We ran r²SCAN on yttrium disilicide [I4/mmm, No. 139] and found that its lowest optical phonon at the zone centre (negative if imaginary) is 182.8 cm⁻¹. We ran GGA-PBEsol on monoclinic fergusonite lutetium niobate and found that its lowest optical phonon at the zone centre (negative if imaginary) is 110.5 cm⁻¹. We ran PET-MAD-S 1.6 (machine-learned potential) on MoWTaHf [Pmmm, No. 47] and found that its lowest optical phonon at the zone centre (negative if imaginary) is 105.3 cm⁻¹. We ran DFT-LDA on SnZrCl6 [R-3] and found that its lowest optical phonon at the zone centre (negative if imaginary) is 55.85 cm⁻¹. We ran PET-OMat-S (machine-learned potential) on Zn4SSeTe2 [Cm, No. 8] and found that its lowest optical phonon at the zone centre (negative if imaginary) is 37.91 cm⁻¹. When CdPb2I6 [P-31m, No. 162] (-1.5% biaxial strain in the (0001) plane) is calculated with PET-OMAD-S+D3(BJ) (machine-learned potential), the lowest optical phonon at the zone centre (negative if imaginary) is 13.57 cm⁻¹. When NiAs-type SnIr (+1.5% biaxial strain in the (11-20) plane) is calculated with HSE, the lowest optical phonon at the zone centre (negative if imaginary) is 103.2 cm⁻¹. When Ta3TiSi2 [Fmm2, No. 42] is calculated with GGA-PBEsol, the lowest optical phonon at the zone centre (negative if imaginary) is 114.1 cm⁻¹, the electron-phonon coupling constant λ is 0.408 and the electrons' mean free path at 300 K is 4.426 nm. We ran GGA-PBEsol on calcium hexafluorotitanate [Fm-3m, No. 225] (+2% uniaxial strain along [110], other dimensions held) and found that its lowest optical phonon at the zone centre (negative if imaginary) is 40.04 cm⁻¹, its mean electronic relative permittivity is 2.139 and its long-wavelength refractive index (mean over directions) is 1.463. When MgZr2Al [I4/mmm] is calculated with GGA-PBEsol, the lowest optical phonon at the zone centre (negative if imaginary) is 127.5 cm⁻¹, the resistivity from phonons at 300 K (in the basal plane) is 24.07 μΩ cm, the resistivity from phonons at 300 K (along c) is 61.64 μΩ cm, the electron-phonon coupling constant λ is 0.516 and the electrons' mean free path at 300 K is 3.947 nm. We ran rVV10 on Zr2HfS3Se3 [P3m1, No. 156] (on the lattice of TiZr2S3Se3) and found that its lowest optical phonon at the zone centre (negative if imaginary) is 23.47 cm⁻¹. When CuZr3Hf2 [P4/mmm, No. 123] is calculated with PET-OMat-S (machine-learned potential), the lowest optical phonon at the zone centre (negative if imaginary) is 51.04 cm⁻¹.